First-principles data

Compound & Case & Method & Remark & Reaction energy for uptake of the ligand [eV] \\
\hline
CoCl2(10-14) & reaction Co(dmae)* + Cl* + Hdmae(g) → Co(dmae)2* + HCl(g) (dmae = 2-dimethylaminoethoxide) at a top Co atom (originally bonded to 5 Cl), 1.49 nm² cell & rev-vdW-DF2//r2SCAN+rVV10 & not checked against measurements & -0.24 \\
GaF3(01-12) at its fivefold site & reaction Ga* + F* + HBr(g) → GaBr* + HF(g) at a top Ga atom (originally bonded to 5 F), 2.01 nm² cell & rev-vdW-DF2//r2SCAN+rVV10 & not checked against measurements; a state may be metastable & -0.26 \\
fluorinated α-Al$_2$O$_3$(0001) with 15.3 F/nm² & reaction Al(NH2)* + F* + NH3(g) → Al(NH2)2* + HF(g) at a top Al atom (originally bonded to 3 O and 3 F), surface unit cell of 1.37 nm² & ωB97M-V//r2SCAN+rVV10 & not checked against measurements; a state may be metastable & 0.88 \\
uncovered (110) surface of SnO$_2$ in the rutile structure & reaction Sn(OiPr)3* + iPrOH(g) → Sn(OiPr)4* + H* (on O) at a top Sn atom (originally bonded to 5 O), surface unit cell of 1.29 nm² & r2SCAN+rVV10 & not checked against measurements; a state may be metastable; sensitive to the slab's thickness & -0.96 \\
ZrO$_2$($\bar{1}$11) (monoclinic, fluorinated surface, 18.0 F/nm²) & reaction Zr(hfac)3* + F* + Hhfac(g) → Zr(hfac)4* + HF(g) at a top Zr atom (originally bonded to 6 F; already out on the surface, 6.4 Å from its lattice site), on a reconstructed surface, cell area 1.33 nm² & rev-vdW-DF2//r2SCAN+rVV10 & not checked against measurements; crowded by its periodic images; the last uptake includes an O atom's return to its site; the surface has many rebuilt forms, and lower ones may exist; the surface is metastable, as it has a lower form & 0.58 \\
HfOF$_2$ in amorphous form & reaction Hf(C2H5)2* + F* + Zn(C2H5)2(g) → Hf(C2H5)3* + ZnF(C2H5)(g) at a top Hf atom (originally bonded to 6 F), surface unit cell of 1.39 nm² & ωB97M-V//r2SCAN+rVV10 & not checked against measurements; one site of one small amorphous model & 1.61 \\
adsorbate-free CaO(100) & reaction Ca(HCOO)* + HCOOH(g) → Ca(HCOO)2* + H* (on O) at a top Ca atom (originally bonded to 5 O), surface unit cell of 1.37 nm² & r2SCAN+rVV10 & not checked against measurements; a state may be metastable & -2.04 \\
NiF$_2$(110) surface & reaction Ni* + F* + C2H6(g) → Ni(C2H5)* + HF(g) at a top Ni atom (originally bonded to 5 F), surface unit cell of 1.20 nm² & r2SCAN+rVV10 & not checked against measurements & 2.26 \\